V3C (Pmmn), (100) surface, 8.3 Å film by r²SCAN -> mean distance to the nearest neighbour 1.985 Å, distance between the film's outermost nuclei 6.605 Å, shortest distance between two atoms 1.959 Å
LaRh4Ge2 (001) surface (P42/mnm), 9.7 Å thick film by r²SCAN -> mean distance to the nearest neighbour 2.548 Å, distance between the film's outermost nuclei 7.849 Å, shortest distance between two atoms 2.445 Å
CaCuSn (P4/nmm), (100) surface, 4.4 Å film by r²SCAN -> mean distance to the nearest neighbour 2.651 Å, distance between the film's outermost nuclei 2.465 Å, shortest distance between two atoms 2.568 Å
BaCuCoF6 (100) surface (C2), 8.4 Å thick film by GGA-PBEsol -> mean distance to the nearest neighbour 1.976 Å, distance between the film's outermost nuclei 7.391 Å, shortest distance between two atoms 1.848 Å
CaZn (110) surface (Pm-3m), 5.1 Å thick film by r²SCAN -> mean distance to the nearest neighbour 2.977 Å, distance between the film's outermost nuclei 2.866 Å, shortest distance between two atoms 2.977 Å
Ca2Pt2Cd, (010) film, about 9 Å thick, with Ni for the outermost Pt by GGA-PBEsol -> mean distance to the nearest neighbour 2.697 Å, height between the outermost atoms 7.696 Å, distance from a replaced site to the nearest atom of the rest of the film 2.326 Å
BaMn2Bi2 (101) surface (I4/mmm), 4.3 Å thick film by GGA-PBEsol (remark: not the ground state) -> mean distance to the nearest neighbour 2.851 Å, distance between the film's outermost nuclei 3.210 Å, shortest distance between two atoms 2.679 Å
TlSe-type InGaSe2 (I4/mcm), (100) surface, 8.1 Å film by r²SCAN -> mean distance to the nearest neighbour 2.516 Å, distance between the film's outermost nuclei 6.518 Å, shortest distance between two atoms 2.406 Å
TaW4Mo (010) surface (P21/m), 8.9 Å thick film by r²SCAN -> mean distance to the nearest neighbour 2.683 Å, distance between the film's outermost nuclei 6.731 Å, shortest distance between two atoms 2.650 Å
InGa2AsSb2 (100) surface (Imm2), 8.6 Å thick film by HSE06 -> mean distance to the nearest neighbour 2.549 Å, distance between the film's outermost nuclei 7.140 Å, shortest distance between two atoms 2.429 Å
Rb2TeCl6 (101) surface (I4/m), 11.8 Å thick film by HSE06 -> mean distance to the nearest neighbour 2.734 Å, distance between the film's outermost nuclei 8.967 Å, shortest distance between two atoms 2.516 Å
La2Ni2O5 (101) surface (P42/m), 8.3 Å thick film by HSE06 -> mean distance to the nearest neighbour 1.980 Å, distance between the film's outermost nuclei 7.558 Å, shortest distance between two atoms 1.777 Å